DFT results

crystal  space group  case  method  result
RhNbTaTi  F-43m, cubic  -  PBEsol+DMFT  largest local d moment surviving at long times in the paramagnet 0.190 μ_B; instantaneous d-shell moment (maximum over sites) 1.732 μ_B; quasiparticle mass enhancement factor m*/mb 1.122
V2HfO6  C2/m, monoclinic  Sb_V center, 1-in-6 replacement  PBEsol+DMFT  largest local d moment surviving at long times in the paramagnet 1.023 μ_B; instantaneous d-shell moment (maximum over sites) 1.623 μ_B